DFT results

AuSn$_{2}$Sb [#166], +3% isotropic strain within the (0001) plane by DFT-HSE06 → lowest zone-centre optic mode frequency (negative when imaginary) 59.98 1/cm
niobium(III) oxide [#15] by SCAN+rVV10 → density of electronic states g(E) within roughly 0.2 eV on either side of the Fermi level 0.231 states/eV per atom
YKSe$_{2}$ [#164] by DFT-PBEsol (remark: without LO-TO splitting) → highest optical phonon frequency at Γ 219 1/cm
MgZrIrIn [F-43m], +3% uniaxial strain along [110] by DFT-r2SCAN → volume 18 Å^3/atom